gaseous MoH2(HCOO)Cp
functional: ωB97X-D3(BJ)
remark: a ground state's spin is unsure
dipole moment: 3.00 D

amorphous gallium zinc oxide with an atomic Ga:Zn ratio of 1:5, O vacancy (charge +1; the missing O was bonded to 1 Ga and 2 Zn; nearest metals Zn at 1.5 Å, Zn at 1.8 Å, Ga at 2.9 Å, Zn at 3.0 Å and Zn at 3.5 Å)
functional: LAK on r²SCAN geometries
remark: not checked against measurements; a learned potential made the glass; it may ionize in a larger cell; this form is never the stable one in HSE06
standard deviation of the whole ESR pattern from In, Ga and H hyperfine splittings: 7.3 mT
standard deviation of the whole ESR pattern from In, Ga and H hyperfine splittings (without the nucleus that adds most): 2.8 mT
participation ratio of the spin (as a share of a cell of about 150 atoms): 0.054

nickel (Ni) in Fm3̄m, #225, Cd solute atom at the (111) surface, Cd adatom attached to the close-packed B-type step (triangular microfacet) of unreconstructed vicinal (332), terrace width 11.3 Å, one Cd per 7.3 Å of step
functional: RPBE on rescaled PBEsol geometries
magnetic moment of Cd: 0.0 μB

H_fcc/Ru(0001) at θ_H = 1, surface Ru atom (bonded to 3 H and 9 Ru, and to C of the adsorbate; level with the adsorbate-free surface's top heavy atom) beside reacted C2H2 (turned into C2H3 (with H from the slab, on Ru)), adsorbed at a surface density of 0.99 × 10¹⁴ per cm²
functional: r²SCAN on r²SCAN+rVV10 geometries
remark: other products may be lower
Bader charge of Ru (ground state): 0.21 e
Bader charge of Ru (with the core hole, counting its charge): -0.10 e

3-layer stack of BN in Ab Ca Ab stacking, stacking order: bottom → top, anions: uppercase
functional: HSE06 on r²SCAN+rVV10 geometries
remark: not checked against measurements
theoretical band gap: 5.75 eV

diplatinum silicide (Pt₂Si) in I4/mmm, #139, Pt vacancy defect
functional: PBEsol + defect scattering theory
remark: not checked against measurements; spin-orbit coupling would change it
residual resistivity in the dilute limit (averaged over directions): 6.69 μΩ cm per at.%

polar orthorhombic (Pca21) Hf0.5Zr0.5O2 with Lu on 3.12% of the cation sites and Ta on 3.12% of the cation sites, stress-free, one quasi-random Hf15Zr15LuTaO64 cell, lowest unconstrained path found for polarization reversal in 32 formula units
functional: HSE06 on r²SCAN+rVV10 geometries
remark: not checked against measurements
switching barrier: 52.7 meV per formula unit

Si(100)-(2×1):H, one H per surface dimer atom, reaction Si-H* + SiH2(NEt2)2 → Si-SiH2(NEt2)* + HNEt2 (ligand exchange on a hydrogen-ended surface), surface cell area 1.18 nm²
functional: r²SCAN+rVV10
length of the new Si-Si bond in the product: 2.34 Å

nickel monosilicide (NiSi) in Pnma, #62, isolated 1.34 nm thick (010) slab, number of atomic layers: 8, T: 300 K, transport axis: [100]
functional: RPBE on rescaled r²SCAN geometries
remark: not checked against measurements
ballistic conductance per width: 10.3 G₀/nm
ballistic conductance per cross-sectional area: 0.587 ×10¹⁵ S/m²
ratio to the bulk's ballistic conductance per area: 0.920
ratio to the bulk's conductivity (at the same constant relaxation time): 0.634

amorphous InGaZnO₄ cooled from the melt at 3 K/ps, Ga atom (bonded to 5 O; 2.37 Å from the defect) at an O vacancy holding two H (charge +2; as one H on metal and a hydroxyl; the missing O was bonded to 3 In and 1 Zn; nearest metals In at 2.1 Å, In at 2.1 Å, In at 2.6 Å, Zn at 2.7 Å and Ga at 3.2 Å)
functional: LAK on r²SCAN geometries
remark: such values missed their lab check; a learned potential made the glass
quadrupole coupling C_Q of ⁷¹Ga: -9.6 MHz

rearranged, initially bare monoclinic HfO₂(001) surface in which 0.9 O atoms per nm² have each been replaced by 2 Cl, surface unit cell of 1.05 nm²
functional: rev-vdW-DF2//r²SCAN+rVV10
shift of the vacuum level from the unmodified surface (against the potential deep in the slab): 0.30 eV

amorphous In-Ga-Zn oxide (In:Ga:Zn = 1:3:2), In atom (bonded to 5 O; 2.85 Å from the defect) at interstitial H (charge -1; as a hydroxyl; nearest metals Zn at 2.4 Å, Zn at 2.5 Å, Zn at 2.8 Å, In at 2.9 Å and Ga at 2.9 Å)
functional: HSE06 on r²SCAN geometries
remark: such values missed their lab check, which had only other elements; a learned potential made the glass; metals trap two of the electrons, and in HSE06 such forms are almost never as stable as charge +1
quadrupole coupling C_Q of ¹¹⁵In: -294 MHz